Simulation summary

Calculations on defect stannite ZnGa2Se4 [I-42m] with r²SCAN+rVV10 yield a net magnetic moment of 0.0 μB per atom. With r2SCAN, we obtain for NaMn4N4 [I4/m] a net magnetic moment of 0.0 μB per atom. Calculations on NiRhGe2 [P21/m] with r2SCAN yield a net magnetic moment of 0.0 μB per atom. Calculations on V3W2O12 [Pbcn] with r²SCAN+U yield a net magnetic moment of 0.2 μB per atom. With r2SCAN, we obtain for Ti6CN3 [P2_1/m] a net magnetic moment of 0.0 μB per atom. With r²SCAN+U, we obtain for Cr8Ti7SnF48 [I4/mmm] (remark: the magnetic order is undecided) a net magnetic moment of 0.2 μB per atom. With r2SCAN, we obtain for ScAl3N4 [Amm2] a net magnetic moment of 0.0 μB per atom. Calculations on Ca5Au4 [P2_1/c] with r2SCAN yield a net magnetic moment of 0.0 μB per atom. Calculations on CaZn4O5 [P3m1] with r2SCAN yield a net magnetic moment of 0.0 μB per atom. Calculations on Ca2CdS3 [Fdd2] with r2SCAN yield a net magnetic moment of 0.0 μB per atom. Calculations on Mn3CoB4 [Pm] with r2SCAN yield a net magnetic moment of 0.8 μB per atom. With r2SCAN, we obtain for LuBiS3 [Pnma] a net magnetic moment of 0.0 μB per atom. Calculations on Y3Rh7Ge4 [C2/m] with r2SCAN yield a net magnetic moment of 0.0 μB per atom. With r²SCAN+rVV10, we obtain for Hg7Cd24InSe32 [P-43m] a net magnetic moment of 0.0 μB per atom. Calculations on LiIrCu [C2/m] with r2SCAN yield a net magnetic moment of 0.0 μB per atom. Calculations on CuAuS [Cmme] with r2SCAN yield a net magnetic moment of 0.0 μB per atom. Calculations on BaB2Se6 [Cmce] with r2SCAN yield a net magnetic moment of 0.0 μB per atom. Calculations on PtSeS [P3m1] with r²SCAN+D4 yield a net magnetic moment of 0.0 μB per atom. Calculations on LaPb2Bi2 [R-3m] with r2SCAN yield a net magnetic moment of 0.0 μB per atom. With HSE06, we obtain for ErZnAsO [P4/nmm] (remark: 4f moments left out) a net magnetic moment of 0.0 μB per atom. Calculations on La2AlS [Cmcm] with r2SCAN yield a net magnetic moment of 0.0 μB per atom. With r2SCAN, we obtain for MgAl2SnN4 [I-42m] a net magnetic moment of 0.0 μB per atom. Calculations on SrGa2Si2O8 feldspar with r2SCAN yield a net magnetic moment of 0.0 μB per atom. With PBEsol, we obtain for ZrNbC2 [R-3m] a net magnetic moment of 0.0 μB per atom.